Computed values

crystal	space group	system	method	calculated bandgap [eV]	measured
2H-germanium	-	+3.6% equibiaxial strain in (10-10), other strain components zero	r2SCAN	0.00	-
aluminum indium nitride Al2InN3	P-3m1	-	HSE06	3.61	-
ordered GaTe0.25Se0.75	P3m1	-	HSE06@PBE	1.08	-
ordered ZnS0.5Se0.5	P3m1	P3m1 site ordering, fraction of unlike pairs = 25%	PBEsol	1.19	-
mercury sulfide HgS2	Pa-3	-	PBE+D3(BJ)	0.00	-
ordered Al0.5In0.5N	P-4m2	-	PBE0	2.81	Al0.5In0.5N (alloy, wurtzite, P63mc): optical gap = 2.56 eV (film, sputtered on sapphire, degenerate n-type 10^20-10^21 cm-3, Burstein-Moss shifted)
rutile tin(IV) oxide	-	-	r2SCAN+rVV10	1.57	band gap = 3.6 eV (bulk)
Si2GeO6	C222	-	HSE06@PBE	6.66	-
Ge3Si3N8	P-6	+1.5% uniaxial strain along [1-100]	HSE06	4.58	-
β-trisilicon tetranitride	-	(10-10) in-plane biaxial strain of +1%	PBE	4.05	unstrained Si3N4 (amorphous): band gap = 4.8 eV (photoelectron spectroscopy)
HfNiGe2Si2	F222	-	PBEsol	0.00	-
MoAsF	R3m	+0.75% [1-100] uniaxial strain	HSE06	1.84	-
palladium antimonide PdSb3	Im-3	-	r2SCAN	0.00	-
ordered Hf0.5Zr0.5SiO4	I-4	+2% [001] uniaxial strain	HSE06	6.16	-
CrSi2-type WAl2	-	-	revTPSS	0.00	-
PbSi2C3	P3m1	-	PBEsol	0.48	-